At the PET-OMat-S (machine-learned potential) level, ordered Ge1.5Si1.5N4 (space group P-6) (-1% strain applied along the [0001] axis) shows a strain energy of 1.513 meV per atom and a uniaxial stress (+ tensile, − compressive) of -4.202 GPa.
According to CHGNet 0.3.0 (machine-learned potential), anti-Ruddlesden-Popper Ca4Sb2O (space group I4/mmm) (+0.8% (001) biaxial strain) has a strain energy of 0.388 meV per atom and an average of the two in-plane principal stresses (tension taken as positive) of 0.314 GPa.
According to rSCAN, wurtzite GaAs (space group P63mc) (+4.5% shear strain between [11-20] and [1-100]) has a strain energy of 6.885 meV per atom and a shear stress τ of 2.135 GPa.
At the LAK level, ZnGeN2 (space group P3m1) (+1.5% biaxial strain in the (0001) plane) shows a strain energy of 6.014 meV per atom and an average of the two in-plane principal stresses (tension taken as positive) of 5.404 GPa.
According to SevenNet-l3i5 (machine-learned potential), Cu3AgCo4 (space group I4/mmm) (+2.4% strain applied along the [001] axis) has a strain energy of 2.994 meV per atom and a uniaxial stress (+ tensile, − compressive) of 3.343 GPa.
According to PET-OMAD-S+D3(BJ) (machine-learned potential), KF (potassium fluoride) (space group Fm-3m) (-1% strain applied along the [001] axis) has a strain energy of 0.455 meV per atom and a uniaxial stress (+ tensile, − compressive) of -0.832 GPa.
At the CHGNet 0.3.0 (machine-learned potential) level, CaCu5-type lanthanum pentanickel (space group P6/mmm) (-0.5% (0001) biaxial strain) shows a strain energy of 0.423 meV per atom and an average of the two in-plane principal stresses (tension taken as positive) of -0.950 GPa.
According to GGA-PBE, NbTaK2O6 (space group P4mm) (-0.75% strain applied along the [100] axis) has a strain energy of 0.780 meV per atom and a uniaxial stress (+ tensile, − compressive) of -2.394 GPa.
According to GGA-PBEsol, VCr2As2I2 (space group C2/m) (-2% (001) biaxial strain) (remark: doubtful: the cells may differ in a second way, such as a distortion that only some of them made, so their differences needn't come from the stated change) has a strain energy of 6.203 meV per atom and an average of the two in-plane principal stresses (tension taken as positive) of 0.206 GPa.
At the GGA-PBEsol level, GeSi2O6 (space group C222) (-1% (100) biaxial strain) shows a strain energy of 1.720 meV per atom and an average of the two in-plane principal stresses (tension taken as positive) of -1.671 GPa.
At the GGA-PBEsol level, a sheet of W2Se3S (+2% biaxial strain in its plane) shows a strain energy of 11.14 meV per atom and an avg. in-plane σ_2D (tension > 0) of 2.960 N/m.
According to SevenNet-l3i5 (machine-learned potential), MnFe2Pt4Ni5 (space group Pmmm) (-2% uniaxial strain along [100]) has a strain energy of 2.141 meV per atom and a uniaxial stress (+ tensile, − compressive) of -2.556 GPa.
At the GGA-PBEsol level, Co2P (space group Pnma) (+1.2% biaxial strain in the (100) plane) shows a strain energy of 2.999 meV per atom and an average of the two in-plane principal stresses (tension taken as positive) of 3.903 GPa.
According to GGA-PBEsol, NbTi2CN2 (space group P-3m1) (-3% (0001) biaxial strain) has a strain energy of 30.12 meV per atom and an average of the two in-plane principal stresses (tension taken as positive) of -16.50 GPa.
At the SevenNet-l3i5 (machine-learned potential) level, a 2D sheet of SnVSe4 (+1% in-plane uniaxial strain perpendicular to the shortest lattice vector) shows a strain energy of 0.508 meV per atom and a 2D uniaxial stress σ (positive in tension) of 0.406 N/m.
According to MACE-MPA-0 (machine-learned potential), ZrHf5N6 (space group P-6m2) (-3.6% (11-20) biaxial strain) has a strain energy of 57.85 meV per atom and an average of the two in-plane principal stresses (tension taken as positive) of -23.23 GPa.